First-principles data

compound & symmetry & system & method & remark & result \\
\hline
V4MgC2Sb & P-6m2 & - & SevenNet-0 (machine-learned potential) & without LO-TO splitting & maximum zone-center phonon frequency (no LO-TO splitting) 545 cm-1 \\
monoclinic CrBiScCuO6 & Cm & - & DFT-r2SCAN & - & net magnetic moment μ 0.3 μ_B/atom \\
Th3P4-type zirconium(IV) nitride & - & +0.5% isotropic strain within the (110) plane & DFT-HSE06 & without LO-TO splitting & maximum zone-center phonon frequency (no LO-TO splitting) 685 cm-1 \\
BaAg2TiF8 & P2/m & +1.5% biaxial strain in the (100) plane, other dimensions held & DFT-r2SCAN & doubtful: two programs disagree under PBEsol & minimum distance from Ba to its nearest neighbors 2.616 Å; longest Ba–neighbour distance in the first coordination sphere 2.779 Å \\
Pd4AuIn & P-1 & - & SG4 & - & electronic DOS in a window of about ±0.4 eV centered on the Fermi energy 0.632 states/eV per atom \\
cubic AlSrF6 & Fm-3m & +1.2% isotropic strain within the (001) plane & OFR2 & - & mean atomic volume 19 Å³/atom \\
orthorhombic SnSi3 & Imm2 & [001] axis strained uniaxially by -1.6% & DFT-HSE06 & - & lowest zone-center optical phonon frequency (negative if imaginary) 51.56 cm-1 \\
rhombohedral YLiK2I6 & R3 & - & DFT-r2SCAN & - & reciprocal of the direction-averaged inverse hole effective mass 0.826 m0 \\